Computed values

crystal  symmetry  system  functional  result  lab value
tetragonal perovskite BaTiO3  -  under biaxial strain of -0.5% in the (100) plane  r2SCAN meta-GGA  length of lattice vector c 4.093 angstrom; theoretical density 6.005 g/cm^3; average nearest-neighbor distance ⟨dNN⟩ 2.084 angstrom; minimum first-shell distance around O 1.826 angstrom; longest center-to-vertex distance in the O coordination polyhedron 1.999 angstrom; strain perpendicular to the (100) plane 0.332 %  unstrained BaTiO3 (perovskite, P4mm): density 6 g/cm³ (approximate); unstrained BaTiO3 (tetragonal perovskite, P4mm): a = 3.994, c = 4.033 Å (XRD)
ordered Sn0.5Si0.5C  P6_3mc, hexagonal  -  SevenNet-l3i5 (machine-learned potential)  mean atomic volume 13.2 Å^3/atom  -